Relaxed structures from a DFT study of interstitial O near the interface of ZrO2/SiO2 on Si(001)

They can include metastable forms and reference structures, such as a clean host or a free molecule. Learned potentials proposed many of the starting structures, and made any amorphous part.

A periodic cell (H8O261Si244Zr66, charge -1, net moment 1 μB), relaxed in HSE06:
579
Lattice="10.8885 10.8885 0 -10.8885 10.8885 0 1.0815 -0.3679 38.1182" pbc="T T T"
O -7.844 8.261 -0.003
O -8.018 13.599 0.172
O 2.87 13.594 0.206
Si 1.991 7.045 0.345
O -2.571 8.082 0.256
Si -1.439 9.246 0.296
Si -6.859 14.744 0.285
Si 4.057 14.706 0.308
O -2.501 19.055 0.267
Si -1.341 20.191 0.329
Si 1.597 1.728 0.413
Si 4.122 9.361 0.436
Si 2.061 17.912 0.396
Si -3.697 6.947 0.525
Si -6.759 9.39 0.467
Si 1.632 12.568 0.461
Si -3.588 17.877 0.524
Si -1.698 3.566 0.635
Si -3.374 12.691 0.602
Si 7.534 12.664 0.589
Si -1.673 14.439 0.669
Si 0.25 8.138 1.562
Si -8.05 10.947 1.639
Si 0.296 19.011 1.582
Si 3.016 5.461 1.709
Si 5.67 8.172 1.744
Si -2.412 10.894 1.737
Si 2.861 10.907 1.662
Si 5.697 13.638 1.683
Si -5.21 13.684 1.673
Si 3.06 16.319 1.75
Si -2.575 5.368 1.827
Si -5.244 8.179 1.789
Si 8.513 10.909 1.762
Si -2.527 16.269 1.841
Si 0.114 2.755 1.871
Si 0.132 13.609 1.893
Si -1.094 6.782 3.013
Si -9.327 9.524 3.028
Si 1.537 9.511 3.025
Si 4.298 12.242 3.01
Si -6.605 12.272 2.995
Si -1.058 17.673 3.037
Si 1.571 4.155 3.08
Si 4.354 6.788 3.119
Si -3.847 9.561 3.08
Si 7.055 9.555 3.064
Si 1.584 15.021 3.096
Si -1.083 1.298 3.23
Si -3.951 4.085 3.185
Si -6.532 6.782 3.164
Si -1.099 12.156 3.22
Si -3.947 14.998 3.175
Si -7.957 8.179 4.421
Si -2.471 8.152 4.396
Si 2.929 8.171 4.4
Si -5.253 10.912 4.406
Si 5.653 10.894 4.412
Si -7.951 13.625 4.396
Si 2.95 13.606 4.406
Si -2.462 19.041 4.394
Si -2.524 2.7 4.473
Si 0.221 5.478 4.458
Si -10.613 10.824 4.519
Si 0.265 10.815 4.522
Si -2.53 13.586 4.455
Si -5.239 16.35 4.547
Si 0.242 16.355 4.474
Si -5.229 5.447 4.566
Si -1.143 4.086 5.802
Si 4.263 4.074 5.822
Si -3.818 6.822 5.83
Si 1.581 6.83 5.798
Si -6.588 9.536 5.79
Si -1.141 9.48 5.824
Si 4.297 9.526 5.782
Si -3.898 12.244 5.802
Si 1.616 12.242 5.81
Si 6.998 12.236 5.809
Si -9.268 12.252 5.809
Si -1.144 14.965 5.796
Si 4.266 14.952 5.833
Si -3.822 17.713 5.82
Si 1.586 17.72 5.812
Si -1.137 20.376 5.82
Si -2.517 10.874 7.136
Si 8.377 10.872 7.143
Si 0.224 2.716 7.157
Si -2.485 5.439 7.194
Si 2.919 5.46 7.159
Si 0.22 8.142 7.19
Si -5.214 8.18 7.163
Si 5.672 8.177 7.161
Si -7.927 10.897 7.186
Si 2.962 10.889 7.183
Si -5.244 13.608 7.162
Si 0.223 13.601 7.155
Si 5.65 13.601 7.169
Si -2.489 16.324 7.183
Si 2.925 16.346 7.166
Si 0.217 19.034 7.191
Si -1.162 1.352 8.503
Si -3.879 4.07 8.525
Si 1.57 4.103 8.516
Si -6.582 6.799 8.518
Si 4.303 6.798 8.515
Si -9.309 9.519 8.524
Si -3.851 9.536 8.528
Si 1.58 9.515 8.524
Si 7.036 9.534 8.527
Si -1.165 12.237 8.499
Si -6.567 12.259 8.55
Si 4.321 12.252 8.55
Si -3.882 14.96 8.521
Si 1.568 14.99 8.515
Si -1.133 6.795 8.566
Si -1.139 17.683 8.559
Si 2.959 2.773 9.866
Si -5.232 5.434 9.89
Si 0.218 5.428 9.915
Si 5.653 5.433 9.888
Si -7.929 8.17 9.884
Si -2.514 8.165 9.907
Si 2.959 8.168 9.886
Si 8.372 8.164 9.905
Si -5.188 10.901 9.895
Si 0.175 10.855 9.854
Si 5.701 10.898 9.897
Si 11.065 10.857 9.857
Si -2.535 13.584 9.879
Si 8.357 13.584 9.884
Si 2.958 13.659 9.864
Si 0.215 16.317 9.909
Si 1.566 1.369 11.104
Si 1.565 12.256 11.1
Si -1.197 4.073 11.228
Si -3.894 6.804 11.249
Si 1.592 6.808 11.246
Si 6.991 6.804 11.247
Si -6.528 9.524 11.226
Si 4.361 9.521 11.227
Si -1.199 14.962 11.222
Si 1.59 17.697 11.242
Si 4.32 4.094 11.3
Si -1.177 9.527 11.293
Si 9.71 9.527 11.29
Si -3.857 12.236 11.314
Si 7.031 12.235 11.315
Si 4.32 14.982 11.298
Si -7.917 10.963 12.432
Si 2.971 10.962 12.429
Si 0.176 2.642 12.467
Si 0.175 13.53 12.461
Si -2.548 5.45 12.607
Si 2.969 5.505 12.639
Si 0.223 8.159 12.606
Si -2.549 16.339 12.601
Si 2.967 16.394 12.633
Si 0.223 19.048 12.603
Si -5.203 8.168 12.661
Si 5.685 8.166 12.663
Si -2.555 10.838 12.725
Si 8.333 10.837 12.725
Si -5.209 13.607 12.688
Si 5.679 13.607 12.688
Si 1.532 4.033 13.741
Si 1.531 14.922 13.734
Si -9.22 9.593 13.769
Si 1.67 9.593 13.768
Si -1.157 6.806 13.962
Si -6.61 12.195 13.961
Si -1.105 12.202 13.957
Si 4.277 12.194 13.958
Si 9.783 12.2 13.959
Si -1.158 17.695 13.957
Si -6.636 6.913 14.078
Si 4.255 6.911 14.083
Si -3.876 15.002 14.055
Si 7.011 15 14.06
Si -3.882 9.467 14.179
Si 7.006 9.466 14.179
Si 2.619 2.509 15.106
Si 0.042 5.167 15.099
Si 2.618 13.399 15.099
Si 0.043 16.057 15.094
Si 0.56 0.171 15.188
Si -2.17 2.952 15.229
Si -7.611 8.769 15.248
Si 3.279 8.77 15.247
Si 0.56 11.06 15.185
Si -2.168 13.845 15.222
Si -5.79 10.392 15.257
Si 5.099 10.393 15.256
Si -5.038 5.758 15.351
Si 5.854 5.755 15.353
Si -2.646 7.835 15.501
Si 8.243 7.834 15.498
O 1.562 1.38 15.623
O 1.561 12.27 15.621
O -1.052 4.07 15.693
O -1.05 14.961 15.689
O -3.826 6.755 15.795
O 7.064 6.753 15.795
H 0.823 5.789 16.189
H 0.826 16.68 16.182
O 3.027 14.208 16.444
O 3.028 3.312 16.454
O 0.317 10.239 16.584
O -2.725 13.087 16.556
O 8.166 13.077 16.563
O 0.318 21.129 16.587
O 2.496 8.656 16.714
H -5.507 10.817 16.658
H 5.381 10.819 16.656
O 2.495 19.544 16.716
O 5.126 5.39 16.762
O 5.116 16.291 16.759
O -1.981 8.095 16.986
O -1.977 18.983 16.981
Si 1.289 9.364 17.564
Si 1.29 20.253 17.568
O 6.466 14.44 17.933
Si 2.568 3.386 18.004
O -0.859 5.93 18.038
Si 2.568 14.275 17.995
O -4.426 14.425 17.955
O -0.853 16.82 18.035
O 1.055 4.002 18.126
Si -3.032 13.611 18.058
Si 7.851 13.613 18.06
O 1.056 14.89 18.123
Si 5.307 4.643 18.176
Si -1.102 7.519 18.238
O 0.339 8.251 18.246
Si 5.303 15.535 18.168
Si -1.103 18.407 18.237
O 0.337 19.142 18.251
O -1.677 3.494 18.527
O -1.674 14.386 18.523
O -8.262 12.799 18.631
O 2.63 12.797 18.613
O 3.814 4.207 18.666
Si -0.402 4.511 18.695
O -8.922 10.268 18.722
O 1.962 10.269 18.719
O 3.814 15.093 18.66
Si -0.399 15.402 18.694
O -3.409 12.398 19.026
O 7.448 12.417 19.041
O -4.971 5.567 19.347
O 5.927 5.568 19.348
Si -8.849 11.645 19.579
Si 2.041 11.649 19.568
O -1.867 7.776 19.669
O -1.878 18.655 19.662
O 0.535 12.13 19.95
O 0.531 1.228 19.959
O -4.26 10.111 20.041
O 6.607 10.115 20.049
O -0.197 4.745 20.268
Si -3.372 11.454 20.326
Si 7.498 11.457 20.33
O -0.193 15.635 20.267
O -1.786 11.143 20.538
O 9.086 11.142 20.517
Si -4.542 5.205 20.871
O -7.976 11.476 20.92
O 2.918 11.482 20.907
Si -4.529 16.099 20.872
Si -0.534 1.019 21.132
O -3.097 4.557 21.142
Si -0.515 11.918 21.137
O -3.086 15.444 21.145
Si -1.71 8.009 21.274
Si -1.708 18.896 21.266
Zr -4.94 8.827 21.366
Zr 5.947 8.83 21.385
O -5.629 15.072 21.506
O 5.254 15.059 21.506
O -4.561 6.675 21.567
O 6.346 6.679 21.569
O -0.522 19.839 21.634
O -0.545 8.966 21.672
O -3.845 12.122 21.708
O 7.04 12.114 21.723
O 3.22 5.776 21.751
O 3.233 16.659 21.753
O -0.889 2.413 21.943
Zr -1.202 4.469 21.887
O 4.101 8.242 21.892
O -0.874 13.308 21.95
Zr -1.191 15.366 21.892
O -6.78 8.245 21.955
O -1.597 6.599 22.116
O -3.063 8.587 22.068
O 7.841 8.593 22.074
O -1.591 17.49 22.117
O 2.841 3.167 22.235
O 1.52 7.702 22.248
O 2.831 14.048 22.23
O 1.522 18.571 22.249
Si 3.873 4.391 22.273
Si 3.868 15.266 22.276
O 0.154 11.184 22.419
O 10.992 11.163 22.423
Si 2.994 7.209 22.451
Si 2.993 18.081 22.467
O -5.536 10.299 22.651
O 5.344 10.297 22.677
Zr -7.766 11.93 22.844
Zr 3.12 11.932 22.829
O 0.362 4.813 23.215
Zr 0.669 9.241 23.215
O 0.372 15.69 23.236
Zr 0.661 20.114 23.205
Zr -3.337 6.649 23.397
O -8.338 9.964 23.357
O 2.569 9.972 23.368
Zr -3.326 17.55 23.404
Zr -4.329 11.766 23.611
Zr 6.553 11.763 23.628
O -6.022 12.848 23.668
O 4.848 12.834 23.679
O 1.564 1.825 23.785
O 1.59 12.716 23.826
O 3.832 4.621 23.922
O -4.447 5.035 23.928
O 3.831 15.491 23.928
O -4.441 15.937 23.924
Zr -0.49 1.543 24.049
O -2.063 4.891 24.007
O -2.056 15.781 24.012
O 3.332 7.243 24.116
O -5.03 7.635 24.126
O 5.861 7.649 24.119
Zr -0.473 12.447 24.056
O -2.496 12.905 24.088
O 8.383 12.903 24.091
O 3.325 18.103 24.13
Zr 1.825 3.841 24.228
Zr -6.479 9.218 24.221
Zr 4.405 9.236 24.262
Zr 1.832 14.727 24.263
Zr -0.494 6.041 24.817
O 0.544 7.851 24.773
O -0.27 10.641 24.844
O 10.606 10.625 24.846
Zr -0.491 16.919 24.84
O 0.55 18.723 24.769
O -2.193 7.465 24.855
O -2.183 18.346 24.875
O -4.686 10.178 24.975
O 6.213 10.177 24.999
Zr 5.011 5.957 25.084
Zr -3.402 14.53 25.135
Zr 7.482 14.526 25.142
Zr 5.009 16.835 25.093
O -7.204 11.218 25.154
O 3.693 11.203 25.208
O 0.084 3.082 25.331
O 0.094 13.971 25.362
O 1.349 5.493 25.534
O -4.33 12.589 25.619
O 6.549 12.595 25.625
O 1.357 16.378 25.559
Zr -6.374 13.1 25.818
Zr 4.509 13.088 25.834
O 2.688 3.017 25.944
O 2.691 13.923 26.004
O -5.326 14.917 26.031
O 5.565 14.918 26.045
Zr 2.107 7.324 26.133
O -7.204 8.775 26.12
Zr 2.121 18.207 26.131
O 3.682 8.769 26.154
O -4.212 6.285 26.434
O 6.681 6.278 26.434
O 3.717 6.034 26.605
O -2.316 9.794 26.611
O 8.577 9.768 26.643
O 3.738 16.926 26.629
O -1.137 6.018 26.689
O -1.128 16.892 26.712
Zr -2.615 7.609 26.869
Zr 8.277 7.588 26.891
Zr -0.396 10.437 26.922
Zr 10.492 10.432 26.916
Zr 6.775 10.644 26.894
Zr -4.107 10.681 26.858
O 1.443 0.788 26.975
O -2.919 3.768 27.037
O 1.259 9.145 27.004
Zr -7.887 10.475 27.012
O 1.455 11.687 27.004
O -2.922 14.646 27.028
O 1.255 20.02 26.994
Zr 2.996 10.466 27.067
Zr 0.908 2.732 27.234
O -0.973 12.371 27.174
O 9.904 12.361 27.158
Zr 0.914 13.626 27.281
O -6.202 11.775 27.436
O 4.692 11.79 27.47
O 6.468 8.814 27.685
O -4.418 8.855 27.681
Zr -4.41 15.803 28.011
Zr 6.479 15.817 28.011
O -0.941 7.973 28.101
O -0.926 18.823 28.139
O 1.861 6.875 28.167
O 1.889 17.767 28.179
O -0.512 3.94 28.313
O -3.661 12.047 28.306
O 7.251 12.039 28.294
O 2.258 3.717 28.386
O -0.526 14.831 28.356
Zr 8.875 13.393 28.547
O 2.227 14.661 28.468
Zr 3.33 5.458 28.603
Zr -2.028 13.385 28.559
O -5.994 14.551 28.567
O 4.891 14.567 28.58
Zr 3.346 16.36 28.64
O -2.892 6.215 28.658
O -2.886 17.081 28.672
Zr -0.959 5.892 28.861
Zr -0.949 16.78 28.898
O -5.697 6.409 28.975
O 5.18 6.373 28.96
O -8.095 9.682 28.977
O 2.747 9.697 29.038
O 10.598 10.326 29.015
O -0.295 10.361 29.001
Zr 0.794 8.534 29.13
Zr 0.827 19.408 29.114
Zr 5.585 12.773 29.341
Zr -5.328 12.768 29.357
O 0.832 1.874 29.492
Zr -5.132 8.356 29.525
O 0.885 12.775 29.537
O 7.264 14.345 29.548
Zr 5.803 8.297 29.561
O -3.608 14.386 29.56
O -5.518 10.521 29.802
O 5.416 10.48 29.77
O -7.216 12.4 29.997
O 3.724 12.398 30.049
O 0.098 6.972 30.232
Zr 2.274 2.972 30.331
O 0.179 17.852 30.256
O 2.691 5.089 30.424
O 9.198 12.731 30.431
O -1.666 12.761 30.428
Zr 2.335 13.848 30.377
O 7.476 8.283 30.476
O 2.899 15.993 30.529
O -3.546 8.292 30.562
Zr 3.642 10.329 30.687
Zr -7.334 10.375 30.656
Zr 10.863 11.381 30.739
Zr -0.021 11.382 30.759
O -1.424 4.624 30.89
O -6.476 8.509 31.043
O 4.452 8.471 31.033
O 0.819 9.387 31.033
O -1.368 15.551 31.01
O 0.983 20.274 31.016
O -5.102 13.423 31.396
O 5.83 13.381 31.419
Zr 7.876 14.125 31.569
Zr -3.033 14.197 31.578
O 1.921 0.871 31.76
O 0.951 3.672 31.786
O 1.932 11.741 31.8
O 1.065 14.612 31.847
Si 7.803 8.458 32.046
Si -0.392 4.5 32.115
Si -3.222 8.455 32.136
O 3.41 3.392 32.18
O 3.51 14.274 32.25
Si -0.296 15.417 32.202
O -3.823 4.939 32.274
Zr 0.223 7.924 32.348
Zr 0.369 18.819 32.345
O -1.596 18.877 32.331
O 4.352 5.986 32.375
O -1.789 7.86 32.403
O -1.052 10.998 32.448
O -3.875 15.8 32.381
O 2.463 18.122 32.444
Zr 2.39 5.245 32.548
O 2.232 7.296 32.451
O 7.499 9.989 32.453
O 9.906 11.023 32.472
O -3.475 9.99 32.562
Zr 2.555 16.092 32.646
O 0.218 5.837 32.742
Si -6.139 13.545 32.656
Si 4.818 13.467 32.697
O 3.239 9.803 32.81
O 7.809 12.608 32.831
O -3.085 12.653 32.801
O 0.378 16.756 32.796
O -4.425 7.607 32.937
O 6.699 7.568 32.856
O -7.692 9.865 32.871
O -6.669 12.048 33.041
Zr -6.76 8.002 33.125
Si -2.507 11.187 33.114
Si 8.426 11.153 33.104
Si -8.165 11.393 33.149
O 4.252 11.99 33.059
O 4.728 16.828 33.106
Zr 4.054 7.799 33.186
Si 2.758 11.301 33.156
O -1.158 3.605 33.268
Si -4.526 5.947 33.279
O -1.018 14.53 33.376
Si 6.646 6.029 33.478
O -5.534 14.226 34.002
O 5.433 14.162 34.043
O 5.219 6.211 34.24
O 0.193 8.744 34.154
O 0.461 19.675 34.151
O 1.911 0.82 34.477
O 2.379 5.269 34.528
O 1.985 11.566 34.52
O 2.475 16.148 34.613
O -3.113 16.729 34.608
O -3.753 5.853 34.711
O 8.292 10.945 34.727
O -2.605 11.06 34.743
Si -0.92 3.453 34.915
O 3.188 7.735 34.995
Si -0.766 14.33 35.004
O 3.608 18.504 35.01
O 0.608 2.911 35.278
O 0.709 13.664 35.329
O 3.471 2.559 35.539
O -1.313 4.91 35.487
O -1.723 7.48 35.475
O 8.812 13.378 35.464
O -2.039 13.489 35.517
Si -5.796 13.738 35.537
Si 1.946 1.976 35.621
Si 2.336 6.49 35.586
Si -0.217 8.13 35.573
O 3.53 13.339 35.558
Si 5.142 13.63 35.569
Si 2.612 17.375 35.65
O -1.347 18.398 35.557
Si 0.094 19.142 35.619
Si -2.459 6.057 35.682
O 6.237 12.42 35.715
O -4.654 12.561 35.696
Si 2.021 12.719 35.66
O -0.891 15.8 35.66
Si 7.848 12.107 35.753
Si -3.047 12.231 35.759
Si -2.034 16.961 35.751
O 0.805 6.931 35.918
O 1.192 18.042 36.027
O -0.124 9.202 36.825
O 5.461 14.628 36.825
O -5.482 14.719 36.811
O 0.062 20.205 36.879
O 1.868 1.273 37.087
O 2.803 5.93 37.052
O 1.938 12.032 37.128
O 3.02 16.749 37.098
O -3.062 5.979 37.192
O -2.825 16.885 37.17
O -2.736 11.731 37.258
O 8.189 11.651 37.259
H -0.138 3.634 37.427
H -5.017 9.589 37.38
H 5.838 9.588 37.35
H -0.076 14.47 37.468
O 4.117 7.869 38.082
